Computed values

## orthorhombic NbVO₄F₂ (space group Pmn2₁), no spin
r²SCAN+rVV10 results
E_form: -2.84 eV atom⁻¹

## cubic CoPd₇Be₈ (space group Pm-3m)
r2SCAN results
E_form: -0.53 eV atom⁻¹

## orthorhombic SrY₂NiO₅ (space group Cmcm)
r²SCAN+U results
E_form: -3.07 eV atom⁻¹

## tetragonal La₂Y₂Te₇ (space group P-4m2), no spin
r²SCAN+rVV10 results
E_form: -1.61 eV atom⁻¹

## SnP2S7 (space group C2)
r²SCAN+rVV10 results
E_form: -0.30 eV atom⁻¹

## Fe3AlC (space group R-3m)
r2SCAN results
E_form: -0.03 eV atom⁻¹

## triclinic Sr₃BiO₅ (space group P1)
r2SCAN results
E_form: -2.42 eV atom⁻¹

## CaBi2TeSe3 (space group R3m)
r2SCAN results
E_form: -0.92 eV atom⁻¹

## tetragonal lithium scandate (LiScO₂) (space group I4₁/amd)
r2SCAN results
E_form: -3.26 eV atom⁻¹

## hexagonal ErFe₄B (space group P6/mmm)
r2SCAN results
E_form: -0.20 eV atom⁻¹

## monoclinic Nb₂SeS₂ (space group P2₁/c)
r²SCAN+rVV10 results
E_form: -1.27 eV atom⁻¹

## cubic perovskite BaCrO3 (space group Pm-3m)
r2SCAN results
E_form: -2.58 eV atom⁻¹

## cubic LiIn₄GeBi₃ (space group P-43m)
r²SCAN+rVV10 results
E_form: -0.12 eV atom⁻¹

## hexagonal Te₂Se₂O₃ (space group P-62c)
r²SCAN+rVV10 results
E_form: -0.54 eV atom⁻¹

## tetragonal Hf₂ZrO₆ (space group P4₂/mnm)
HSE06 results
E_form: -3.59 eV atom⁻¹

## orthorhombic HfRu₂Te₆ (space group Pnnm)
r²SCAN+rVV10 results
E_form: -0.41 eV atom⁻¹